Within r²SCAN, In2SSc2 (space group R-3m) is found to have a K0 of 68 GPa. Within r²SCAN, a Hf3N2Zr(011) slab (space group Pm) is found to have a γ_surf of 2.4 J/m2. Bi3W2AsO12 (space group P1) was studied in r²SCAN, where its net spin moment equals 0.0 μ_B/atom. Within r²SCAN, Sc3AsS2 (space group Immm) is found to have a line resistivity at 8 nm linewidth and 300 K (square cross-section, r2SCAN with any spin-orbit coupling correction) of 30.8 μΩ-cm, a Drude momentum relaxation time of electrons at 300 K in r2SCAN, with any spin-orbit coupling correction included of 7.8 fs, a Ziman resistivity ρe-ph at T = 77 K (r²SCAN plus SOC correction, if any) of 2.73 μΩ-cm, an ωp (r2SCAN + SOC correction, if any) of 5.30 eV, a relative increase in electron-phonon resistivity with temperature at 300 K in r²SCAN (spin-orbit correction included, if any) of 0.376 % per K and a r2SCAN electrical resistivity anisotropy ratio (max/min, including any SOC correction) of 1.08. AsInSeZn (space group R3m) was studied in perturbation theory (r²SCAN), where its electronic dielectric constant supplied to AMSET equals 9.1. Within Meep, on r²SCAN+rVV10, In4Te (space group I4/m) is found to have a wire-grid polarisation extinction ratio for 193 nm light of 3.4 dB and a wire-grid transmission for the passed polarisation at 193 nm of 27 %. Na5AsSe4Br2 (space group Amm2) was studied in DD-RSH-CAM with spin-orbit coupling, where its calculated difference between the lowest direct and fundamental band gaps (E_dir − Eg) in DD-RSH-CAM equals 0.04 eV. Within r²SCAN, LiSmMo2O8 (space group P2/c) is found to have a ΔHf of -2.6 eV/atom.